First-principles data

Compound, Space group, Case, Method, Result
the intermediate in the aqueous cleavage of the Si-O bond of Si(OSiH3)2Cl-OSiH3 (a cluster model of SiO2) by OH⁻, -, "3 further explicit waters, etchant at 1 mol/L, associative path; at this point: adduct", B3LYP-D4/C-PCM, Si–O distance to the leaving group 1.743 Å
second intermediate in the aqueous cleavage of the Si-O bond of Si(OSiH3)2F-OSiH3 (a cluster model of SiO2) by water (helped by F⁻), -, "3 further explicit waters, etchant at 1 mol/L, associative path; at this point: adduct", B3LYP-D4/C-PCM, Si–O distance to the leaving group 1.684 Å
second transition state in the aqueous cleavage of the Si-O bond of Si(OSiH3)2(OH)-OSiH3 (a cluster model of SiO2) by F⁻ with NH4⁺, -, "3 further explicit waters, etchant at 1 mol/L, its parts already together, associative path; at this point: Si-O breaks", B3LYP-D4/C-PCM, Si–O distance to the leaving group 2.425 Å; imaginary frequency magnitude 141 1/cm
Cu, Fm-3m, "Si-O pair (Si on Cu's site and interstitial O), 108-site supercell", r2SCAN meta-GGA, Si–O interatomic distance (most energetically favourable geometry identified) 1.67 Å
intermediate in the aqueous cleavage of the Si-O bond of Si(CH3)(OH)2-OSiH3 (a cluster model of a low-k organosilicate) by F⁻, -, "3 further explicit waters, etchant at 1 mol/L, associative path; at this point: adduct", B3LYP-D4/C-PCM, Si–O distance to the leaving group 1.766 Å; interatomic distance between Si and F in the new bond 1.796 Å; new bond–leaving group bond angle 173 °
the first transition state in the aqueous cleavage of the Si-O bond of Si(OH)2F-OH by HF, -, "3 further explicit waters, etchant at 1 mol/L, associative path; at this point: Si-F forms and 2 H transfers", B3LYP-D4/C-PCM, "Si–O distance to the leaving group 1.651 Å; imaginary frequency magnitude 188 1/cm; r(Si–F, forming) 2.266 Å; angle between the forming bond and the leaving-group bond 82 °"
second transition state in the aqueous cleavage of the Si-O bond of Si(OH)2-O in the ring Si(OH)2O(Si(OH)2O)3 (a cluster model of SiO2) by HF, -, "3 further explicit waters, etchant at 1 mol/L, associative path; at this point: H transfer", B3LYP-D4/C-PCM, Si–O distance to the leaving group 1.712 Å; imaginary frequency magnitude 327 1/cm
the gas-phase reaction SiCl3(CH2CH2CH3) + SiH3OH → SiCl2(OSiH3)(CH2CH2CH3) + HCl, -, "second reactant: a molecular model of a lone silanol, in its smallest model; surface modeled: silica", ωB97X-D3(BJ), length of the new silicon–oxygen bond in the first reaction product 1.62 Å; Mayer bond index for the Si-O bond formed in the first product 1.22; Hirshfeld charge of the reaction-site Si atom in the first product 0.43 e; r_H–Cl (new bond in product 2) 1.28 Å; Mayer bond order (MBO) of the newly formed H–Cl bond in the second product 0.99
third transition state in the aqueous cleavage of the Si-O bond of Si(OSiH3)2F-OSiH3 (a cluster model of SiO2) by water (helped by H2SO4), -, "3 further explicit waters, etchant at 1 mol/L, its parts already together, associative path; at this point: Si-O breaks", B3LYP-D4/C-PCM, Si–O distance to the leaving group 2.321 Å; imaginary frequency magnitude 127 1/cm
third transition state in the aqueous cleavage of the Si-O bond of SiF3-OB(OH)3⁻ (a cluster model of borosilicate glass) by water (helped by H3PO4), -, "3 further explicit waters, etchant at 1 mol/L, associative path; at this point: H transfer", B3LYP-D4/C-PCM, Si–O distance to the leaving group 1.814 Å; imaginary frequency magnitude 704 1/cm
the second transition state in the aqueous cleavage of the Si-O bond of Si(OH)2F-OSi(OH)3 (a cluster model of SiO2) by OH⁻, -, "3 further explicit waters, etchant at 1 mol/L, associative path; at this point: Si-O breaks", B3LYP-D4/C-PCM, Si–O distance to the leaving group 2.351 Å; imaginary frequency magnitude 124 1/cm
first intermediate in the aqueous cleavage of the Si-O bond of SiF3-OH by water, -, "3 further explicit waters, in pure water, associative path; at this point: adduct", B3LYP-D4/C-PCM, Si–O distance to the leaving group 1.656 Å
first intermediate in the aqueous cleavage of the Si-O bond of SiF3-OH by OH⁻, -, "3 further explicit waters, etchant at 1 mol/L, associative path; at this point: adduct", B3LYP-D4/C-PCM, Si–O distance to the leaving group 1.672 Å
first transition state in the aqueous cleavage of the Si-O bond of SiF3-OGe(OH)3 (a cluster model of SiGe's oxide) by HF with H3O⁺, -, "3 further explicit waters, etchant at 1 mol/L, its parts already together, associative path; at this point: Si-F forms and H transfer", B3LYP-D4/C-PCM, "Si–O distance to the leaving group 1.597 Å; imaginary frequency magnitude 93 1/cm; r(Si–F, forming) 2.373 Å; angle between the forming bond and the leaving-group bond 82 °"
"first transition state in the aqueous cleavage of the Si-O bond of SiF-O at a corner of the cage Si4O6, whose other corners bear H (a cluster model of SiO2) by F⁻", -, "3 further explicit waters, etchant at 1 mol/L, associative path; at this point: Si-F forms", B3LYP-D4/C-PCM, "Si–O distance to the leaving group 1.639 Å; imaginary frequency magnitude 46 1/cm; r(Si–F, forming) 2.913 Å; angle between the forming bond and the leaving-group bond 76 °"
the first transition state in the aqueous cleavage of the Si-O bond of Si(OH)3-OSiH3 (a cluster model of SiO2) by water (helped by H2SO4), -, "3 further explicit waters, etchant at 1 mol/L, its parts already together, associative path; at this point: Si-O forms and H transfer", B3LYP-D4/C-PCM, "Si–O distance to the leaving group 1.806 Å; imaginary frequency magnitude 524 1/cm; r(Si–O, forming) 1.961 Å; angle between the forming bond and the leaving-group bond 177 °"
first transition state for cleavage of the Si–O bond in the SiO2 cluster model Si(OH)F2-OSi(OH)3 by HF2⁻ in aqueous solution, -, "3 further explicit waters, etchant at 1 mol/L, associative path; at this point: Si-F forms and H transfer", B3LYP-D4/C-PCM, "Si–O distance to the leaving group 1.605 Å; imaginary frequency magnitude 209 1/cm; r(Si–F, forming) 2.230 Å; angle between the forming bond and the leaving-group bond 84 °"
intermediate in the aqueous cleavage of the Si-O bond of Si(OH)3-OSi(OH)3 (a cluster model of SiO2) by two HF, -, "3 further explicit waters, etchant at 1 mol/L, its parts already together, associative path; at this point: adduct", B3LYP-D4/C-PCM, Si–O distance to the leaving group 1.717 Å; interatomic distance between Si and F in the new bond 1.737 Å; new bond–leaving group bond angle 178 °
third intermediate in the aqueous cleavage of the Si-O bond of Si(NHSiH3)(OSiH3)(OH)-OSiH3 (a cluster model of silicon oxynitride) by acid hydrolysis with H3O⁺, -, "3 further explicit waters, etchant at 1 mol/L, associative path; at this point: adduct", B3LYP-D4/C-PCM, Si–O distance to the leaving group 1.911 Å
the third transition state in the aqueous cleavage of the Si-O bond of SiF3-OSO2OH (a cluster model of SiO2 in sulfuric acid) by F⁻, -, "3 further explicit waters, etchant at 1 mol/L, associative path; at this point: 2 H transfers", B3LYP-D4/C-PCM, Si–O distance to the leaving group 1.877 Å; imaginary frequency magnitude 634 1/cm
second transition state in the aqueous cleavage of the Si-O bond of Si(CH3)(OH)2-OSiH3 (a cluster model of a low-k organosilicate) by HF with H3O⁺, -, "3 further explicit waters, etchant at 1 mol/L, its parts already together, associative path; at this point: H transfer", B3LYP-D4/C-PCM, Si–O distance to the leaving group 1.852 Å; imaginary frequency magnitude 556 1/cm
third transition state in the aqueous cleavage of the Si-O bond of Si(OH)2F-OSi(OH)3 (a cluster model of SiO2) by HF with H3O⁺, -, "3 further explicit waters, etchant at 1 mol/L, its parts already together, associative path; at this point: Si-O breaks", B3LYP-D4/C-PCM, Si–O distance to the leaving group 2.579 Å; imaginary frequency magnitude 69 1/cm
gas-phase reaction Si(CH3)3(NHSi(CH3)3) + Si(OH)(OSiH3)3 → Si(OH)(CH3)3 + Si(CH3)3(NHSi(OSiH3)3), -, second reactant: a molecular model of a lone silanol; surface modeled: silica, ωB97X-D3(BJ), length of the new silicon–oxygen bond in the first reaction product 1.66 Å; Mayer bond index for the Si-O bond formed in the first product 1.19; partial atomic charge (Hirshfeld) on Si in product 1 0.44 e; r_Si–N (new bond in product 2) 1.69 Å; Mayer bond order (MBO) of the newly formed Si–N bond in the second product 1.25; partial atomic charge (Hirshfeld) of the reaction-center Si in product 2 0.58 e
second transition state in the aqueous cleavage of the Si-O bond of SiH2(OH)-OSiH3 (a cluster model of hydrogen silsesquioxane) by HF, -, "3 further explicit waters, etchant at 1 mol/L, associative path; at this point: H transfer", B3LYP-D4/C-PCM, Si–O distance to the leaving group 1.916 Å; imaginary frequency magnitude 534 1/cm